OH-terminated α-quartz SiO2(0001) (9.7 geminal silanols/nm²), etch step (*O)2Si(OH)2 + HF(g) → (*O)2SiF(OH) + H2O(g) (HF replacing OH), lateral cell area of 1.44 nm²
functional: ωB97M-V//r2SCAN+rVV10 with a CCSD(T) cluster correction
remark: r2SCAN+rVV10 missed its lab check on barriers
activation barrier (from the adsorbed state): 1.25 eV
transition-state energy (relative to the separated reactants): 0.80 eV
reverse barrier (from the adsorbed products): 1.28 eV

OH-terminated amorphous Al2O3 (7.2 OH nm⁻²), reaction O-H* + Si3H8 → O-SiH(SiH3)2* + H2, lateral cell area: 1.11 nm²
functional: rev-vdW-DF2//r2SCAN+rVV10
remark: r2SCAN+rVV10 missed its lab check on barriers; a higher saddle may lie on the way; includes a surface proton's move; one patch of a glass that a learned potential made; other bonds change too; the slab has a lower form
activation barrier (from the adsorbed state): 0.97 eV

SiBCN glass (H atomic fraction 8%, model stoichiometry Si28B24N54C8H10), reaction B-N + H2 → B-H + H-N of one molecule with one B-N bond, reaction at the bond whose TS lies lowest of those examined
functional: PBE0-D3(BJ) on r2SCAN+rVV10 geometries
remark: barely checked against measurements; the glass is a bond-switching model; this glass's gap and easiest reactions may be those of defects; probably about 0.2 eV too low, to judge by coupled cluster on molecules
activation barrier (from the molecule's lowest state beside the bond): 0.82 eV

Si0.5Ge0.5(100)(2×1) at 1 ML H coverage (one H on each dimer atom), reaction Si-H* + Hf(NMe2)4 → Si-Hf(NMe2)3* + HNMe2 (Hf(NMe2)4 = tetrakis(dimethylamido)hafnium), lateral cell area: 1.22 nm²
functional: optB88-vdW//r2SCAN+rVV10
remark: r2SCAN+rVV10 missed its lab check on barriers; a lower path may exist; one random arrangement of the alloy
activation barrier (from the adsorbed state): 0.56 eV
transition-state energy (relative to the separated reactants): -0.31 eV

clean (110) surface of tungsten, reaction Hhfac → hfac* + H* (by O-H scission; Hhfac = hexafluoroacetylacetone (enol)), lateral cell area: 1.13 nm²
functional: optB88-vdW//r2SCAN+rVV10
remark: r2SCAN+rVV10 missed its lab check on barriers
activation barrier (from the adsorbed state): 0.94 eV
transition-state energy (relative to the separated reactants): -2.25 eV

Cu2O(100) with 5.6 bridging OH per nm² (a model of copper's native oxide), carrying the product of O-H* + Ru(PhEt)(Et-chd) → O-Ru(PhEt)(Et-chd·H)*, reaction Ru(PhEt)(Et-chd·H)* + H2 → RuH(PhEt)* + Et-chd·H2, 1.43 nm² cell
functional: optB88-vdW//r2SCAN+rVV10
remark: not checked against measurements; a lower path may exist; a spin crossing wasn't calculated; an unconfirmed saddle; its electronic state is in doubt; the path was followed in a higher electronic state; the saddle may be that of another motion
activation barrier (from the adsorbed state): 0.86 eV
transition-state energy (relative to the separated reactants): 0.73 eV

amorphous Si2N2O (1.7 NH2/nm², 3.4 OH/nm², 3.4 NH/nm²), reaction Ru(tmm)(CO)3 → Ru(tmm)(CO)2* + CO (Ru(tmm)(CO)3 = tricarbonyl(trimethylenemethane)ruthenium), lateral cell area: 1.18 nm²
functional: HSE06-D3(BJ)//r2SCAN+rVV10
remark: r2SCAN+rVV10 missed its lab check on barriers; its edge-sharing tetrahedra may be unusually reactive; one patch of a glass that a learned potential made; the slab has a lower form
activation barrier (from the adsorbed state): 1.74 eV
transition-state energy (relative to the separated reactants): 0.95 eV

Ag(111) with 0.9 Br/nm² on the terrace, etch step *AgBr + *Br → AgBr2(g) (the Ag is an adatom, and takes Br from the terrace), lateral cell area of 1.15 nm²
functional: rev-vdW-DF2//r2SCAN+rVV10
remark: not checked against measurements
activation barrier: 0.06 eV
reverse barrier (from the adsorbed products): 0.06 eV

Si(111) with every top Si atom bearing a single H, etch step Cl2(g) → Cl (on a further Si) + Cl (on a further Si), with the surface's Si-Si and Si-Si parted (the first reaction of Cl2 near the Si-Si back bond of (*Si)SiCl3; once the site has reacted with 2 HCl), lateral cell area of 1.15 nm²
functional: HSE06-D3(BJ)//r2SCAN+rVV10
remark: r2SCAN+rVV10 missed its lab check on barriers; another bond may react more easily; its electronic state is in doubt
activation barrier (from the adsorbed state): 1.06 eV
transition-state energy (relative to the separated reactants): 0.77 eV
reverse barrier: 1.58 eV
overall barrier (largest rise from any state to a later one): 1.06 eV

hydroxylated bixbyite In2O3(111) surface with a bridging OH density of 3.4 nm⁻², reaction O-H* + O-GaMe2* → (O)2GaMe* + CH4 (later ligand exchange; following O-H* + GaMe3 → O-GaMe2* + CH4; the grafted Ga is bonded to one O and one OH of the surface), 1.78 nm² slab cell
functional: HSE06-D3(BJ)//r2SCAN+rVV10
remark: r2SCAN+rVV10 missed its lab check on barriers; a lower path may exist; may be largely strain
activation barrier: 1.62 eV
reverse barrier (from the adsorbed products): 0.64 eV

Ru(0001), with a quarter layer of O in hcp hollows (2×2), reaction BuSH → SBu* + H* (by S-H scission, on the surface's metal atoms; BuSH = butanethiol), 1.01 nm² cell
functional: optB88-vdW//r2SCAN+rVV10
remark: r2SCAN+rVV10 missed its lab check on barriers
activation barrier (from the adsorbed state): 0.64 eV
transition-state energy (relative to the separated reactants): -1.11 eV

a-SiN:H ([H] = 20 at.%, cell composition Si44N62H26), reaction Si-H + H2O → Si-OH + H2 of one molecule with one Si-H bond, reaction at the bond whose TS lies lowest of those examined
functional: rev-vdW-DF2 on r2SCAN+rVV10 geometries
remark: barely checked against measurements; the glass is a bond-switching model; probably about 0.2 eV too low, to judge by coupled cluster on molecules
activation barrier (from the molecule's lowest state beside the bond): 0.47 eV

β-Si3N4(0001) with 6.0 NH2 and 6.0 NH per nm², etch step (*N)2(*NH)Si(NH2) + HBr(g) → (*N)2(*NH)SiBr + NH3(g) (HBr replacing NH2), 1.50 nm² cell
functional: RPBE//r2SCAN+rVV10
remark: r2SCAN+rVV10 missed its lab check on barriers; a higher saddle may lie on the way; the saddle covers only a later part of the step
activation barrier (from the start of the path): 1.94 eV
transition-state energy (relative to the separated reactants): 1.21 eV

Ge(110), with one H on each top Ge atom, etch step (*Ge)(*GeH)2GeH + HF(g) + NH3(g) → (*Ge)(*GeH)2GeF + H2(g) + NH3(g) (HF replacing H, with NH3 as the proton's relay), 1.36 nm² cell
functional: HSE06-D3(BJ)//r2SCAN+rVV10 with a CCSD(T) cluster correction
remark: r2SCAN+rVV10 missed its lab check on barriers
activation barrier (from the adsorbed state): 1.81 eV
transition-state energy (relative to the separated reactants): 1.06 eV
reverse barrier (from the adsorbed products): 1.61 eV

clean (110) surface of molybdenum, reaction SiMe2(NMe2)2 → SiMe2(NMe2)* + NMe2* (SiMe2(NMe2)2 = bis(dimethylamino)dimethylsilane), lateral cell area: 1.12 nm²
functional: rev-vdW-DF2//r2SCAN+rVV10
remark: r2SCAN+rVV10 missed its lab check on barriers; crowded by its periodic images
activation barrier (from the adsorbed state): 0.08 eV
transition-state energy (relative to the separated reactants): -1.47 eV

clean copper (111) surface, reaction MoO2Cl* → MoO2* + Cl* (further dissociation; following MoO2Cl2 → MoO2Cl* + Cl*; the grafted Mo is bonded to three Cu of the surface), 0.88 nm² slab cell
functional: r2SCAN+rVV10
remark: not checked against measurements
activation barrier: 1.03 eV
reverse barrier: 0.25 eV

otherwise clean Si0.25Ge0.75(001)-2×1 with its in-plane lattice constant fixed to that of Si (strain −3.0%), reaction Cl* + H* → HCl(g) (recombinative desorption) at the two atoms of one dimer (Si-Cl and Si-H), 2.36 nm² slab cell
functional: RPBE//r2SCAN+rVV10
remark: r2SCAN+rVV10 missed its lab check on barriers; one random arrangement of the alloy; the saddle may be that of another motion
activation barrier: 2.23 eV
reverse barrier (from an intermediate): 1.12 eV
overall barrier (largest rise from any state to a later one, desorption included): 2.23 eV

otherwise H-covered 4H-SiC(0001) with bilayer steps, reaction C2H2(g) → C2H2* (addition to dangling bonds; one C atom bonds to the bare site) at a bare C atom at a step's edge, a neighbouring C bears H, 2.62 nm² cell
functional: RPBE//r2SCAN+rVV10
remark: r2SCAN+rVV10 missed its lab check on barriers
activation barrier (from the adsorbed state): 0.52 eV
transition-state energy (relative to the separated reactants): 0.61 eV
reverse barrier: 0.87 eV
overall barrier (largest rise from any state to a later one): 0.61 eV

biaxially strained Cl-covered Si(001)-(2×1), ε = +1.5%, reaction Sn (second layer) + Si (top layer) → Sn (top layer) + Si (second layer) (direct exchange between the top two layers; the two bonded atoms swap places directly, with no adatom or vacancy to help), 2.44 nm² slab cell
functional: HSE06-D3(BJ)//r2SCAN+rVV10
remark: not checked against measurements
activation barrier: 3.49 eV
reverse barrier: 3.42 eV

clean Si0.75Ge0.25(001)-(2×1) at the in-plane lattice constant of Si (−1.0% strain), reaction AsH3(g) → AsH2* + H* (dissociative adsorption) at the two atoms of one dimer (bare Ge and bare Ge), 2.36 nm² slab cell
functional: HSE06-D3(BJ)//r2SCAN+rVV10
remark: r2SCAN+rVV10 missed its lab check on barriers; one random arrangement of the alloy; the adsorbed state is at another site
activation barrier (from the adsorbed state): 0.98 eV

pristine (100) surface of TiN, reaction AlMe2(OiPr) → C5H12AlO* + H* (by C-H scission, on the surface's metal atoms; AlMe2(OiPr) = isopropoxodimethylaluminium), lateral cell area: 1.16 nm²
functional: r2SCAN+rVV10
remark: this method missed its lab check on barriers
activation barrier (from the adsorbed state): 1.94 eV
transition-state energy (relative to the separated reactants): -0.95 eV

OH-terminated monoclinic HfO2(-111) (2.3 terminal and 2.3 bridging OH nm⁻²), reaction O-H* + MoO2Cl2 → O-MoO2Cl* + HCl, lateral cell area: 1.31 nm²
functional: r2SCAN+rVV10
remark: this method missed its lab check on barriers; a lower path may exist
activation barrier (from the adsorbed state): 0.40 eV
transition-state energy (relative to the separated reactants): -2.00 eV

bare Co(0001), reaction MoF6 → MoF5* + F*, 0.84 nm² cell
functional: RPBE//r2SCAN+rVV10
remark: r2SCAN+rVV10 missed its lab check on barriers
activation barrier (from the adsorbed state): 1.06 eV
transition-state energy (relative to the separated reactants): 0.77 eV

GaAs(110), with one OH on each top Ga and one H on each top As, etch step *Ga + *AsH + HF(g) + HF(g) → *Ga-F + *AsH-H + HF(g) (HF splitting its H-F bond over Ga and AsH, with a second HF as the proton's relay), 1.35 nm² cell
functional: r2SCAN+rVV10
remark: not checked against measurements; the surface is metastable, as it has a lower form
activation barrier (from the adsorbed state): 2.49 eV
transition-state energy (relative to the separated reactants): 0.63 eV
reverse barrier (from an intermediate): 0.97 eV

amorphous InGaZnO4 with 6.9 OH per nm², reaction O-GaEt2* + H2O → O-GaEt(OH)* + C2H6 (co-reactant's ligand exchange; following O-H* + GaEt3 → O-GaEt2* + C2H6; the grafted Ga is bonded to two O of the surface), 1.16 nm² cell
functional: ωB97M-V//r2SCAN+rVV10
remark: r2SCAN+rVV10 missed its lab check on barriers; a lower path may exist; one patch of a glass that a learned potential made; other bonds change too
activation barrier (from the adsorbed state): 1.46 eV

AlN(0001), with NH2 on three in four of the top Al atoms and NH3 on the rest, reaction N-H* + Ru(cymene)(chd) → N-Ru(cymene)(chd·H)* (Ru(cymene)(chd) = (1,3-cyclohexadiene)(p-cymene)ruthenium), 1.00 nm² cell
functional: rev-vdW-DF2//r2SCAN+rVV10
remark: r2SCAN+rVV10 missed its lab check on barriers; a higher saddle may lie on the way; a lower path may exist; crowded by its periodic images; the polar slab has an unscreened field
activation barrier (from the adsorbed state): 2.30 eV
transition-state energy (relative to the separated reactants): 1.52 eV

α-AlF3(01-12) + 1 AlF3, ligand transfer F* + AlH(CH3)2 → H* + AlF(CH3)2, which hands H to the added Al atom (originally bonded to 5 F), lateral cell area of 1.92 nm²
functional: HSE06-D3(BJ)//r2SCAN+rVV10
remark: r2SCAN+rVV10 missed its lab check on barriers; a lower path may exist; no saddle was found; the barrier may be largely the molecule's release from another site
activation barrier (from the adsorbed state): 2.20 eV

surface-fluorinated wurtzite ZnO(10-10), θ(F) = 11.9 nm⁻², ligand transfer F* + BBr3 → Br* + BFBr2, which hands Br to a top Zn atom (originally bonded to 4 F and 1 O), lateral cell area of 1.34 nm²
functional: r2SCAN+rVV10
remark: this method missed its lab check on barriers; a barrierless path may exist; a higher saddle may lie on the way; much of the barrier may be the way back from a partly reacted state; the barrier may be largely the molecule's release from another site; the surface is metastable, as it has a lower form
activation barrier (from the adsorbed state): 0.65 eV
transition-state energy (relative to the separated reactants): -0.49 eV
reverse barrier (from the adsorbed products): 2.04 eV
overall barrier (largest rise from any state to a later one, desorption included): 1.13 eV